First-principles data

| Crystal | Symmetry | Case | Functional | Remark | Result |
|---|---|---|---|---|---|
| amorphous In-Ga-Zn oxide (In:Ga:Zn = 2:3:1) | - | metal atom (of those within 4 Å) whose 1s level changes most at interstitial H (charge +1) | HSE06 ΔSCF on r²SCAN geometries | not checked against measurements; a learned potential made the glass; some sites include a lasting rearrangement of the glass | 1σ of the Ga 2p CLS (N = 20 sites with Ga as that atom) 0.24 eV |
| amorphous Al2O3 with 7.2 OH groups/nm² | - | surface O atom (bonded to 2 Al; 2.7 Å below the adsorbate-free surface's top heavy atom) beside reacted OH (turned into H2O (with H from the slab, on Al)), areal coverage of 0.90 per square nanometer | r²SCAN on r²SCAN+rVV10 geometries | one small patch, and a learned potential made the glass; the surface is metastable, as it has a lower form; other products may be lower; less sure, as electrons probably drifted into a level that the hole pulls down | Bader charge on core-ionised O, counting the hole's positive charge -0.89 e; O local magnetic moment (spin part, with core hole) 0.06 μ_B |
| In-Zn-O in the amorphous phase (In:Zn at. ratio 5:1) | - | In atom (neighbours O at 2.06, 2.06, 2.17 and 2.17 Å; H at 1.87 Å; nearest metal Zn at 3.07 Å; 1.87 Å from the defect) at interstitial H (charge -1; as H on metal; nearest metals In at 1.9 Å, In at 2.0 Å, In at 2.8 Å, Zn at 3.0 Å and In at 3.2 Å) | r2SCAN | such values missed their lab check, which had only other elements; a learned potential made the glass; usually not the lowest form at this charge; includes a lasting rearrangement of the glass | ¹¹⁵In quadrupolar coupling constant C_Q 341 MHz; quadrupolar asymmetry parameter ηQ 0.48 |
| aqueous conversion of [WO(C6H4O2)(C6H5O2)2] (distorted octahedral, singlet, ligand bound by 4 phenolic O and 1 phenolic OH, protonated at coordinated phenolic O and phenolic O) to [WO(C6H5O2)3(OH)] (octahedral, singlet, ligand bound by 3 phenolic O and 1 phenolic OH, protonated at coordinated phenolic O and phenolic O ×2) | - | balanced by liquid water; ligand, in any protonation state: catecholate | PBE0-D3(BJ)/SMD//B3LYP-D4 with no outer waters | not checked against measurements | standard Gibbs energy difference (products − reactants) at 25 °C 22.4 kJ mol⁻¹ |
| nitrogen vacancy near the interface of (0001)-oriented GaN with Al2O3 | - | 6.1 Å into the GaN from interface 2, the N face, (000-1), of GaN against Al2O3, total charge +2, reaction: H in the N vacancy → the vacancy + H on a nearby anion | HISS + transition-state theory with a kT/h prefactor | one path at one site in one model; not checked against measurements | log10 kf (kf in s⁻¹, ZPE-corrected) at 125 °C -20.8; log10 kf (kf in s⁻¹, ZPE-corrected) at 400 °C -6.8 |
| amorphous In-Ga-Zn oxide (In:Ga:Zn = 1:3:2) | - | O atom (bonded to 2 Ga and 2 Zn; 2.78 Å from the defect) at an O vacancy (charge 0; the missing O was bonded to 1 In and 2 Ga; nearest metals Ga at 1.8 Å, In at 1.8 Å, Ga at 2.8 Å, Ga at 3.3 Å and Zn at 3.3 Å) | LAK on r²SCAN geometries | such values missed their lab check; a learned potential made the glass | ¹⁷O C_Q 2.67 MHz |
| hexagonal Ru (ruthenium) | P63/mmc, #194 | random substitution of ruthenium by iridium, c = 25.0/100 per lattice site | PBEsol | - | minimum Ir–Ir nearest-neighbor distance 2.63 Å; minimum interatomic distance r_min for Ir-Ru pairs 2.61 Å; minimum Ru–Ru nearest-neighbor distance 2.60 Å |
| substitutionally W-doped Zn2SnO4 (P4122) (12.5% of Zn sites, 3.1×10²¹ cm⁻³) | - | neutral dopant in a periodic supercell, site coordinated by 6 O, undoped r2SCAN lattice parameters, site symmetry 2, without SOC | HSE06 on r²SCAN geometries | not checked against measurements | Fermi velocity relative to that of the undoped band, corrected for supercell zone folding 0.97; Bloch spectral weight of the unfolded band at the Fermi level EF 96 %; W character of the band at the Fermi surface 2.1 %; replaced-atom character of the undoped band at the Fermi surface 1.8 % |
| H/Ge(111) | - | reaction GeH3SiH3(g) + H* → GeH3* + SiH4(g) (exchange with a surface group; the molecule's Ge atom gives one of its own H atoms to the leaving group, and takes the surface's) at a surface Ge atom, 1.25 nm² surface cell | r²SCAN+rVV10 | not checked against measurements | ΔE‡ (from the adsorbed state) 1.46 eV; ETS relative to separated reactants 1.26 eV; backward barrier from the adsorbed products 1.80 eV; Ea,overall incl. desorption (largest energy increase from any state to a later one) 1.46 eV |
| non-crystalline TiSi2O6 | - | one HCl molecule, at one cell's bottleneck, in a ring of 3 Ti, 4 Si and 7 O atoms, centred 2.14 Å from the nearest atom of the undisturbed glass, closest contact H to O 1.67 Å | rev-vdW-DF2 on r²SCAN+rVV10 geometries | not checked against measurements; a learned potential made the glass; for the intact gas, which may also react with the glass | permeation activation energy EP (maximum along the most favorable pathway through the glass, measured from the free gas) 1.07 eV; energy barrier for diffusion along the easiest path through the glass (highest point minus lowest-energy site) 1.55 eV |
| gas-phase dissociation Te(OH)(OtBu)⁺ → Te(OH) + OtBu⁺ (rearranged) | - | - | ωB97M-V//ωB97X-D3(BJ) | not checked against measurements | 0 K dissociation energy 0.43 eV |
| the gas-phase abstraction Cu(acac)2 + NH2 → Cu(CH3C(O)CHC(CH2)O)(acac) + NH3 | - | acac: acetylacetonate | r²SCAN-D4//ωB97X-D3(BJ) | the same calculation in ωB97M-V missed its lab check on transition metals' reaction enthalpies | ΔrH(298 K) -57.7 kJ mol⁻¹ |
| HfO2 with an interfacial layer of SiO2 on Si0.75Ge0.25(001) strained to match silicon | - | added C atom (bonded to 3 H at 1.08 to 1.09 Å and 1 Si at 1.86 Å; 0.3 Å into the amorphous SiO2 from the Si0.75Ge0.25/SiO2 interface at the channel's upper face) at a Si dangling bond (backed by one Ge, one O and one Si) with added CH3 (charge 0; 0.2 Å into the amorphous SiO2 from the Si0.75Ge0.25/SiO2 interface at the channel's upper face) in a stack | PBEsol ΔSCF on HSE06 geometries | atoms' shifts narrowly missed their lab check; one small model of the interface; the alloy is an ordered stand-in | C 1s BE referenced to the Si0.75Ge0.25 VBM (calibrated to a single experimental peak) 283.66 eV |
| a CuInP2S6-type monolayer of CuBiP2Se6 | - | in a form with no polar shift, on the polar form's lattice | HSE06 on r²SCAN+rVV10 geometries | not checked against measurements | relative energy with respect to the polar structure 85.96 meV per 10-atom cell |
| amorphous indium gallium zinc oxide with an atomic ratio of In:Ga:Zn = 3:2:1 | - | Ga atom (bonded to 4 O; 2.36 Å from the defect) at interstitial H (charge -1; as a hydroxyl; nearest metals Ga at 2.4 Å, In at 2.5 Å, In at 2.8 Å, In at 3.0 Å and In at 3.6 Å) | r2SCAN | not checked against measurements; a learned potential made the glass; it may ionize in a larger cell; metals trap two of the electrons, and in HSE06 such forms are almost never as stable as charge +1; without the cell's charged background, about 0.2 eV higher per unit of positive charge; with the core hole its sign may differ | Ga 1s XPS binding energy shift (initial-state approximation) referenced to the mean of all Ga sites in the defect-free film 0.18 eV; initial-state contribution to the Ga 1s binding energy shift, referenced to the same atom with no defect present 0.27 eV |
| orthorhombic (Pca2_1) HfO2(001) ferroelectric capacitor with Ru(0001) electrodes at zero bias | - | 8 cation planes thick, hcp Ru strained to fit the film, abrupt single-domain model, polarization counted from cubic fluorite, polarized from bottom to top, with one O moved from the film's outermost layer into the electrode at the top interface, one per 79 Å², neutral cell, planes counted from the interface that the polarization points away from | r²SCAN+rVV10 | not checked against measurements; the electrode is strained by up to 6.4% | mean net Bader charge on the cations of cation layer 7 2.65 e; mean net Bader charge on the cations of cation layer 8 2.35 e |
| the reaction CH3* → CH2* + H* on Al-terminated NiAl(100) | - | - | harmonic transition-state theory on RPBE//rev-vdW-DF2 | - | lg(k_fwd/s⁻¹) at 200 °C -1.5; lg(k_fwd/s⁻¹) at 300 °C 0.8; lg(k_fwd/s⁻¹) at 400 °C 2.5; log10 of the site-normalized backward rate constant in s⁻¹ at unit coverages, 300 °C 0.3 |
| the product complex of the gas-phase ligand exchange Ir(acac)(CO)2 + TiCl4 → IrCl(CO)2 + Ti(acac)Cl3 | - | singlet; acac: acetylacetonate | ωB97X-D3(BJ) | - | entropy change from the isolated reactants at 298 K and 1 bar -169.6 J/(mol K); Ir–Cl bond length (additional bond between the reactants) 2.38 Å; Mayer bond order for the additional inter-reactant Ir-Cl bond 0.47; Σq_Hirshfeld (atoms of reactant 1) 0.15 e |
| gaseous ZrCl2(NH2) | - | name: amidodichlorozirconium | G0W0@ωB97X-D3(BJ)//ωB97X-D3(BJ) | not checked against measurements | ionisation energy of occupied level 1, counted from the highest, degenerate levels grouped 7.3 eV; ionisation energy of occupied level 2, counted from the highest, degenerate levels grouped 10.7 eV; ionisation energy of occupied level 3, counted from the highest, degenerate levels grouped 11.9 eV; ionisation energy of occupied level 4, counted from the highest, degenerate levels grouped 12.1 eV; ionisation energy of occupied level 5, counted from the highest, degenerate levels grouped 12.5 eV; ionisation energy of occupied level 6, counted from the highest, degenerate levels grouped 13.1 eV |
| HfZrO4 (HZO) | P-1, #2 | Rh_Hf, ordered alloy, chemical potentials referenced to the elemental phases | HSE06 | an unsure finite-size correction; a hybrid suits this metal reservoir poorly; not checked against measurements | defect formation energy ΔHD,q (q = -5, EF = EV) 30.39 eV |
| pristine tungsten (110) substrate | - | F atom (bonded to W; F-W 1.87 Å) of intact adsorbed WF6, areal coverage of 0.88 per square nanometer | r²SCAN+rVV10 | at best metastable, as a reacted form is lower | height above the topmost non-hydrogen atom of the adsorbate-free surface 4.1 Å |
| hexagonal Au-Sn compound AuSn | P63/mmc, #194 | NiAs-type crystal, [2-1-10] shear loading on (0001), cell otherwise free to relax | PBEsol | not checked against measurements; in r2SCAN an instability sets in before the peak | engineering shear strain at peak shear stress 22.8 % |
| shorted metal-ferroelectric-metal structure of Pca2_1 Hf0.5Zr0.5O2(001) with N-terminated TiN(111) as top and bottom electrodes | - | 8 cation planes thick, ordered alloy, rock-salt TiN strained to fit the film, abrupt single-domain model, polarization counted from cubic fluorite, with 1/2 O added and 1/2 H added for each outermost cation at its top interface, polarized away from the top interface, at the interface that the polarization points away from | r²SCAN+rVV10 | not checked against measurements; an electrode reconstructed; the film reconstructed here | number of contacts from film Zr to electrode Ti, normalized by interface area 11.4 per nm²; shortest contact distance between film Zr and electrode Ti atoms 3.31 Å; mean contact distance between the film's zirconium and the electrode's titanium atoms 3.67 Å |
| β-Ga2O3 | C2/m | In on Ga's site next to Mg on Ga's site, charge -1, on the Ga site with 6 O at 1.94 to 2.07 Å, atom: Mg with 6 O at 1.98 to 2.15 Å, part of the defect | HSE06 ΔSCF on r²SCAN geometries | such values missed their lab check, which had only other elements; the frozen core may make Mg's shifts 10 to 20% too large | Mg 2p XPS chemical shift vs. Mg on the Ga site (q = -1) 0.01 eV |